Calculated properties

At the DFT-r2SCAN level, a substitutional Ni impurity at the Co site (Ni_Co) (site 4 of 4) in Mo2Ru3Co2 (space group P3m1, #156) (8.33% Ni doping) shows a lattice parameter a of 2.709 Å, a cell length c of 29.75 Å, an average bond length at the dopant site (12 nearest neighbors) of 2.610 Å and a change in cell volume per atom of -0.049 %.